Calculated properties

HSE06 predicts that Rh on the Si site (Rh_Si) in beta-trisilicon tetranitride (charge 0, spin 1/2, about Cs symmetry, nucleus: Si with 4 N at 1.69 to 1.74 Å, 3.13 Å from the atom with the most spin, mean of 2 alike) (remark: the isotropic part lacks core polarization) has a Fermi-contact hyperfine coupling a for silicon-29 of -20.7 MHz and an axial spin-dipolar term b of the ²⁹Si A-tensor (A∥ = a_iso + 2b) of -1.74 MHz.
PBEsol gives Co grain-boundary diffusion in fcc Rh along the Σ5 (310)[001] symmetric tilt boundary (remark: the same calculation in r2SCAN missed its lab check) a segregation energy, E_seg, with respect to the most stable bulk site in Rh (negative for attraction) of -0.19 eV.
r2SCAN ΔSCF on r2SCAN+rVV10 geometries predicts that a surface Si atom (bonded to 3 Si, and to C of the adsorbate; 2.0 Å below the adsorbate-free surface's top heavy atom) beside reacted GaMe3 (split into C2H6BrGa (with Br from the slab, with no bond to the surface) and CH3 (on Si)) on 2×1-reconstructed Si(100) slab with both atoms of every dimer singly Br-terminated (coverage 0.85 per nm²) (remark: its lab check passed, but had no case like this; other products may be lower) has a Si 2p3/2 core ionization energy (relative to the vacuum level of the surface with no adsorbate, calibrated using one experimental peak) of 104.86 eV, a silicon 2p3/2 core-electron binding energy shift (ΔCEBE) from the same level in the substrate of 0.17 eV, a Si 2p3/2 core-level shift excluding final-state screening, relative to the same line of the substrate of -0.03 eV and a Si 2p3/2 XPS shift due to final-state effects, measured from the substrate's own peak of 0.20 eV.
r2SCAN + harmonic transition-state theory predicts that F migration by the interstitial mechanism in Os (P63/mmc) (in the fastest direction, along [001]) (remark: not checked against measurements; most of the impurity would be trapped at vacancies, so a measured diffusivity would be lower; reaching this path from the most stable site may cost more) has a log10 diffusivity (m²/s, T = 100 °C) of -21.2, a log10 diffusivity (m²/s, T = 400 °C) of -14.5, a log10 diffusivity (m²/s, T = 800 °C) of -11.3, an apparent activation energy of the diffusion coefficient at 400 °C of 1.12 eV and a common logarithm of the diffusion frequency factor D₀ in m²/s at 400 °C of -6.0.
PBEsol gives an α-In2Se3-structured Ga2Te3 single layer (relaxed from a polar start, fourfold metal below and sixfold above) (remark: not checked against measurements; the polar form is unstable; another form is lower than the polar one) an energy of the valence band top measured from the vacuum level above of -5.097 eV and an E_C − E_vac,top of -4.947 eV.
r2SCAN+rVV10 predicts that the band of the O-H stretch of hydrogen-bonded OH bonded to two Hf (the higher in wavenumber of 2 such; one mode per cell) at the reacting site after the step O-H* + SiCl4 → O-SiCl3* + HCl on hydroxylated m-HfO2(-111) with 2.3 terminal and 2.3 bridging OH groups per nm² (1.3 nm² cell) (remark: such values missed their lab check in r2SCAN+rVV10; the product may have lower forms) has a ν̃_harm of 3433 1/cm and a vibrational wavenumber in the harmonic approximation with hydrogen exchanged for deuterium of 2501 1/cm.
r2SCAN gives Cl at a vacancy of Al near Al on Li's site in Al3Li (Pm-3m, No. 221) (remark: not checked against measurements; may not be converged with the cell's size) a formation energy relative to that of off-center Cl on Li's site of -0.96 eV.
r2SCAN+rVV10 predicts that aluminum and tantalum co-doped Hf0.5Zr0.5O2, monoclinic P21/c polymorph, 6.25% and 6.25% of cation sites respectively (clamped to the polar phase's (001) plane at 0% biaxial strain, in its own lowest orientation, one quasi-random Hf14Zr14Al2Ta2O64 cell) has an ECN of Al of 5.2, a mean Al bond length of 1.947 Å, an ECN of Hf of 6.7, a mean Hf bond length of 2.127 Å, an ECN of Zr of 6.6 and a mean Zr bond length of 2.134 Å.
LAK on r2SCAN geometries gives an In atom (bonded to 5 O; 3.96 Å from the defect) at interstitial H (charge -1; as a hydroxyl; nearest metals Zn at 2.3 Å, In at 2.5 Å, In at 2.7 Å, In at 2.8 Å and In at 2.9 Å) in amorphous indium-zinc oxide (2:1 In:Zn) (remark: such values missed their lab check, which had only other elements; a learned potential made the glass; it may ionize in a larger cell; metals trap two of the electrons, and in HSE06 such forms are almost never as stable as charge +1) a ¹¹⁵In nuclear quadrupole coupling constant (C_Q) of -146 MHz.
transition-state theory on PBEsol with r2SCAN+rVV10's prefactor gives a single Mg adatom at a close-packed step of Ag(100) (remark: the same calculation in r2SCAN+rVV10 missed its lab check on barriers; the prefactor is assumed, and may be tenfold off) a frequency per pathway of exchange descent at the step edge at 25 °C of 260000 s⁻¹, a frequency per pathway of exchange descent at the step edge at 100 °C of 7.4e+06 s⁻¹, a frequency per pathway of exchange descent at the step edge at 250 °C of 3.4e+08 s⁻¹ and a frequency per pathway of exchange descent at the step edge at 400 °C of 2.9e+09 s⁻¹.
r2SCAN+rVV10 gives the band of the Zr-O stretch of OH bonded to Zr (mixed with the motion of the slab's own bonds; one mode per cell) at the reacting site after the step Zr-O-H* + HfCl4 → Zr-O-HfCl3* + HCl (earlier: ZrCl4 binds at O-H and loses Cl as HCl, then H2O replaces the grafted group's Cl with OH, releasing HCl (three times)) on alpha-cristobalite SiO2 (101) surface carrying 4.9 × 10¹⁴ single silanols/cm² (1.6 nm² cell) (remark: such values missed their lab check in r2SCAN+rVV10; the product may have lower forms; less sure, as it couples to atoms that were held) a ν̃_harm of 644 1/cm and a vibrational wavenumber in the harmonic approximation with hydrogen exchanged for deuterium of 627 1/cm.
r2SCAN gives interstitial H in non-crystalline In-Si oxide of metal ratio In:Si = 14:1 (charge -1, with H bonded to In at 1.87 Å, In at 2.08 Å, In at 2.43 Å, and 2.30 Å from the nearest O) (remark: a learned potential made the glass; this method's wavenumbers just missed their lab check) a largest harmonic wavenumber of the hydrogen vibrations of 1479 1/cm and a Bader charge on H of -0.48 e.